DFT results

| formula | symmetry | system | method | remark | result |
|---|---|---|---|---|---|
| Mg₂BN₂Br(010) slab | C2/c | 9.9 Å film | TASK | - | EA 0.82 eV |
| IrBiSb | P21/c | (100) surface, 12.2 Å film | HISS+SOC | doubtful: it includes the strain energy of another functional's geometry | γ_surf 0.93 J m-2 |
| FeCo₂ intermetallic | C2/m | (001) slab, 7.9 Å film | HISS | - | computed energy gap 0.00 eV |
| gallium tantalate (GaTaO₄) | Pbcn | (010) slab, 11.6 Å film | PBEsol | - | EA 3.91 eV |
| hafnium titanium oxide (HfTi₃O₈) | Immm | - | HSE06 | - | computed energy gap 3.58 eV |
| LaMnAl₁₁ intermetallic | P1̄ | point defect Hg_Al (next to 10 Al), 1 in 22 | HSE06 | - | energy of substitution 0.48 eV |
| cadmium mercury selenide (Cd₅HgSe₆) | R3 | point defect Bi_Se (site 3 of 4), 1 in 12 | BEEF-vdW | doubtful: it includes the strain energy of another functional's geometry | energy of substitution 2.41 eV |
| BaLa₈Ir₄ intermetallic | C2/m | (110) slab, 12.3 Å film | PBEsol | - | average nearest-neighbour interatomic distance 2.799 Å; separation of the film's two opposite outermost atomic planes 11.37 Å; shortest interatomic distance d_min 2.606 Å |
| CdZn₃Se₂Te₂ | Amm2 | point defect Bi_Te (next to 2 Cd and 2 Zn), 1 in 8 | HSEsol | - | computed largest gap near EF 0.357 eV; computed highest occupied to lowest unoccupied eigenvalue gap 0.357 eV; total magnetization of the cell 1 Bohr magnetons; max. atomic spin moment ms 0.231 Bohr magnetons |
| BaSc₂Pt₂ intermetallic | I4/mmm | point defect Sc_Pt⁰, 25-atom cell | PBEsol | - | electronic DOS in a window of about ±0.4 eV centered on the Fermi energy 0.937 states/eV per atom |
| cobalt dicyanamide (CoC₄N₆) | P4₂/mnm | - | vdW-DF-cx | - | magnetic moment per atom 0.27 μ_B/atom |
| MgZn2-type BaMg₂ | - | point defect v_Mg⁰ (12-fold site), 36-atom cell | r²SCAN | - | electronic DOS in a window of about ±0.4 eV centered on the Fermi energy 0.779 states/eV per atom |
| ZrBi intermetallic | P2₁3 | (001) slab, 11.5 Å film | r2SCAN+rVV10+SOC | - | work function φ 3.99 eV |
| silver chromium thiophosphate (AgCrP₂S₆) | P2/c | nanosheet, 1 layer | r²SCAN | not the ground state | max. atomic spin moment ms 2.890 Bohr magnetons |
| CdHgZn₂TeSe₃ | Pm | - | GAM | - | ΔEf -0.33 eV/atom |
| Fe3AlGe | - | (10-11) film, about 8 Å thick (on the ordered crystal's own axes) | r²SCAN | - | electronic DOS in a window of about ±0.2 eV centered on the Fermi energy 0.612 states/eV per atom; spin polarization near the Fermi level -32.14 %; max. atomic spin moment ms 2.733 Bohr magnetons |
| calcium nickel antimonide (Ca₆NiSb₂) | P6̄2m | (101̄0) slab, 7.1 Å film | PBEsol | - | work function φ 2.88 eV |
| CoCuSn₂ intermetallic | P6̄m2 | (112̄0) slab, 4.0 Å film | HSE06 | doubtful | work function φ 4.33 eV |
| TiAl₅ intermetallic | C2/m | - | r²SCAN | - | shortest interatomic distance d_min 2.784 Å |
| Ba₄La₄Sb₃As | Amm2 | - | r²SCAN | - | electronic DOS in a window of about ±0.4 eV centered on the Fermi energy 0.987 states/eV per atom; arithmetic mean of the Voigt and Reuss shear moduli 16.69 GPa; Hill Young's modulus EH 43.21 GPa; formation energy referenced to the I4/mmm phases of BaLaSb and BaLaAs 6.593 meV atom⁻¹; VRH Poisson's ratio 0.295; longitudinal wave velocity of the polycrystalline aggregate 3.169 km s⁻¹ |
| W₂RuPt intermetallic | I4/mmm | (100) slab, 7.8 Å film | r²SCAN | - | average nearest-neighbour interatomic distance 2.643 Å; separation of the film's two opposite outermost atomic planes 5.803 Å; shortest interatomic distance d_min 2.617 Å |
| D019 Fe₃Ge | - | point defect Al_Fe, 1 in 18 | PBEsol | - | unit-cell edge length a 5.071 Å; unit-cell parameter c 4.150 Å; average distance from the dopant site to its 12 nearest neighbors 2.559 Å; volume change per atom 0.492 % |
| protactinium dioxide (PaO₂) | Fm3̄m | (110) slab, 9.5 Å film | HISS | - | electronic DOS in a window of about ±0.2 eV centered on the Fermi energy 0.547 states/eV per atom |
| SrPtAgGa2 | Cmme | Au substituting for Ag, 1 in 6 | SCAN+rVV10 | doubtful: it includes the strain energy of another functional's geometry | energy of substitution -0.93 eV |